DFT results

compound	case	method	remark	total net spin on carbon atoms [electrons]	total net spin on oxygen atoms [electrons]	total net spin on silicon atoms [electrons]
4H-carborundum	complex of the Si vacancy and an interstitial O atom, 4H host, h site of the Si sublattice, +1 charge state, spin-1/2, near-Cs symmetry	PBEsol on HSE06 geometries	a lower, rearranged state exists	0.86	0.05	0.09